1. NbRu2Ti [Fm-3m]: GGA-PBEsol K_0 246 GPa